tetragonal Cr₂ZrO₄ (space group #88) was studied in r2SCAN+U, where its max. atomic moment equals 2.83 μ_B, its saturation magnetisation μ_0M_s equals 0.00 T and its min(E_non-FM) − E_FM equals -363 meV per magnetic atom.